Calculated properties

Q: What does r2SCAN meta-GGA give for Tl dopant on the Si lattice site at the Shockley partial with 90° between its line and Burgers vector in Si [Fd-3m] (Burgers vector 1/6⟨112⟩, line along ⟨110⟩, glide plane (111), core structure: glide set, with the double-period reconstruction, one defect per 15.4 Å of line)?
A: The distance between Tl and its closest neighboring atom at the core, charge -1 is 2.57 angstrom, the net atomic charge of Tl at the dislocation core from Löwdin population analysis, charge state -1 is -0.21 e, the separation between the most favourable binding site and the centre of the dislocation core in charge state -1 is 4.1 angstrom and the excess Voronoi volume, in the undecorated dislocation core, of the lowest-energy site for defect charge -1 is 6.6 %.